DFT results

compound  symmetry  case  theory  remark  result
F6GaSb  R-3  -  SevenNet-0 (machine-learned potential)  -  mean atomic volume 15.9 A^3/atom
As2CCs2  I4/mmm  -  HSE06 hybrid DFT  -  computed electronic band gap 1.98 eV
BiGe2ScTe5  P3m1  -3% (0001) biaxial strain  evGW0@r2SCAN  -  computed lowest direct bandgap 0.846 eV
BAlN2  Pca21  -  r2SCAN meta-GGA  -  maximum first-shell B–neighbour separation r_max 1.616 Å
MnSe  P-3m1  -2% (0001) biaxial strain  r2SCAN meta-GGA  -  largest atomic spin magnetic moment 4.139 μ_B
Ag3S3TeV  R3m  -  GGA-PBEsol  -  computed lowest direct bandgap 0.913 eV
C2Sc3Y3  C2/m  C2/m-type order, 50% pairs of dissimilar atoms  HSE06 hybrid DFT  doubtful: it includes the strain energy of another functional's geometry  heat of formation -0.32 eV/atom
Cu2RuTa  Pmmn  -  GGA-PBEsol  -  mean atomic volume 13.4 A^3/atom
Cu4Ge3Sr  P4/mmm  -  MACE-MPA-0 (machine-learned potential)  -  elastic stiffness c11 143.4 GPa; elastic stiffness c12 27.79 GPa; elastic stiffness c13 56.61 GPa; elastic stiffness c33 131.6 GPa; elastic stiffness c44 -3.22 GPa
Ta3TiC2Si2  P3m1  -  PET-OMat-S (machine-learned potential)  -  K0 204 GPa
CTe2  Pnma  -  r2SCAN+D3(BJ)  -  hole effective mass mh* harmonically averaged over directions 0.619 mₑ
W3S2Se4  P3m1  +1.5% uniaxial strain along [11-20]  sX-LDA  -  computed lowest direct bandgap 0.979 eV
BiInSe2  R3m  R3m-type order, 55% pairs of dissimilar atoms  HISS+SOC  -  computed electronic band gap 0.17 eV
I2Zr  R3m  -  r2SCAN+D3(BJ)  -  cell parameter a 3.801 Å; c-axis lattice parameter 22.24 Å; density ρ 6.178 g/cm^3; average nearest-neighbor distance 2.929 Å; smallest separation between any zirconium atom and another atom 2.929 Å
AlNb2  I4/mmm  -  GGA-PBEsol  -  elastic stiffness c13 112.2 GPa; elastic stiffness c33 248.5 GPa; elastic stiffness c44 43.75 GPa; Hill-averaged Poisson ratio 0.343; longitudinal sound speed in the polycrystalline material 5.830 km/s; transverse sound velocity vt of the polycrystalline aggregate 2.848 km/s
MgSe2Te4Zn5  P3m1  -2.4% (0001) biaxial strain  HSE06 hybrid DFT  -  computed lowest direct bandgap 1.568 eV; hole effective mass mh* harmonically averaged over directions 0.352 mₑ; strain energy 10.71 meV atom⁻¹; direction-averaged in-plane stress σip (positive for tension) -2.557 GPa